First-principles data

## Ta2MoO8 in #35
TASK results
directionally averaged hole effective mass (harmonic mean): 2.317 m₀

## Pd2AuIn4 in #12, applied [010]–[001] shear of +4.5%
HISS results
N(E) within ~0.2 eV of EF: 0.333 states/eV per atom
elastic strain energy: 5.214 meV per atom
τ_shear: 1.557 GPa

## SnAs in #194
PBEsol results
crystal density: 6.780 g/cm3
average nearest-neighbor distance ⟨dNN⟩: 2.877 Å
cell length a: 3.959 Å
unit-cell edge length c: 6.989 Å
average distance from the Sn site to its 6 nearest neighbors: 2.877 Å

## La4Mg3Ga in #166, [1-100] axis strained uniaxially by +1.5%
r²SCAN results
volume per atom: 30.3 Å^3/atom

## ordered RbSe0.75S0.25 in #156
MACE-MPA-0 (machine-learned potential) results
remark: without LO-TO splitting
highest phonon wavenumber at q = 0 (without LO–TO splitting): 368 cm⁻¹

## PtAu in #123, 1/1 SL
PBEsol results
ρλ product along [001]: 8.677 10⁻¹⁶ Ω m²

## Cu2CdGeS2Te2 in #5
PBEsol results
K0: 65 GPa

## AgAuSn in #166
AM05 results
remark: doubtful: it includes the strain energy of another functional's geometry
enthalpy of formation: -0.07 eV atom⁻¹